Compound; Space group; Functional; Remark; net magnetic moment μ [μB per atom]
Na5TbW4O16; I41/a, No. 88; r2SCAN+rVV10; 4f moments left out; 0.00
K2LiVF6; Fm-3m, No. 225; r2SCAN+U; the magnetic order is undecided; 0.20
Fe3WN4; Pm-3m, No. 221; r2SCAN meta-GGA; -; 0.00
La2Pd3Al5; Ibam, No. 72; r2SCAN meta-GGA; -; 0.00
NaF2; I4/mmm; DFT (PBE); -; 0.00
BaFe2Se4; Cccm, No. 66; r2SCAN meta-GGA; -; 0.00
CsRb3AuI3; Pm-3m, No. 221; r2SCAN+rVV10; -; 0.00
SrThF6; I41/a, No. 88; r2SCAN+rVV10; -; 0.00
Cs2AgFe2O3; P63/m, No. 176; r2SCAN meta-GGA; -; 0.00
MnRuCl6; R3, No. 146; r2SCAN+rVV10; the magnetic order is undecided; 0.38
HgNb2S4; R-3m; r2SCAN+rVV10; -; 0.17
Nb2Bi; I4/mmm; DFT (PBE); -; 0.00
YCuGa; P63/mmc, No. 194; r2SCAN meta-GGA; -; 0.00
NaBa2ThAs3; Cc, No. 9; r2SCAN+rVV10; -; 0.00
ScFe6Ge4As2; P6/mmm, No. 191; DFT (PBE); -; 0.00
Na2NiTe; Cmcm; DFT (PBE); -; 0.00
GdZn2; Imma, No. 74; r2SCAN meta-GGA; -; 2.58
TlMn2CrO6; Cm; r2SCAN+rVV10; the magnetic order is undecided; 0.30
LaPd2In; Fm-3m, No. 225; r2SCAN meta-GGA; -; 0.00
Zr3Co3Zn3H2; P-62m, No. 189; r2SCAN meta-GGA; -; 0.00
RbAlTiO4; P63, No. 173; r2SCAN meta-GGA; -; 0.00
Hg3Mn2S3; Cm, No. 8; r2SCAN+rVV10; -; 0.00
K4CuO4; P-1, No. 2; r2SCAN meta-GGA; -; 0.11
YbCrSb; P4/nmm, No. 129; r2SCAN+rVV10; -; 0.00